crystal & case & method & remark & log10 uptake rate on Cu(111) minus log10 uptake rate on SiOCH at 250 °C & log10 uptake rate on Cu(111) minus log10 uptake rate on SiOCH at 350 °C \\
\hline
clean Cu(111) vs. SiOCH modelled as methylated a-SiO$_{2}$ with 2.8 Si-CH$_{3}$/nm² and 1.4 OH/nm² & initial uptake of bis(ethylcyclopentadienyl)ruthenium after the inhibitor pivalic acid (100 Pa; a layer with a one-molecule gap in each cell wherever it stays), precursor partial pressure 10 Pa & transition-state theory on rev-vdW-DF2//r²SCAN+rVV10 (no better than guessing on published processes) & this method missed its lab check on sticking probabilities; first steps on ideal surfaces, not a film's selectivity; one patch of a glass that a learned potential made; the slab may have a lower form; this approach missed its lab check on selectivity; uptake on Cu(111) is rough; uptake on SiOCH may be too high & 6.6 & 4.9 \\